1. La2RhPt3Sn4 [P-4m2], at 6 GPa: BLYP DOS within ~0.2 eV of E_F 0.658 states/eV per atom
2. TiNb₆C₂N₅ [Imm2]: DFT-PBEsol DOS within ~0.4 eV of E_F 0.435 states/eV per atom
3. MgZn₂S₃ [C222]: HSE06@PBE theoretical E_gap 3.66 eV
4. Sr₂NiPt₃Si₄ [P4̄m2]: DFT (r2SCAN) compression modulus 119 GPa